ordered Sn₀.₅Ge₂.₅N₄ (F4̄3m), uniaxially strained by -1.6% along [001] by GLLB-SC -> computed min. direct gap 2.485 eV
ordered In₀.₅Ga₀.₅P₀.₅As₀.₅ (Cm), -0.75% isotropic strain within the (001) plane by HSE06@PBE -> computed min. direct gap 0.817 eV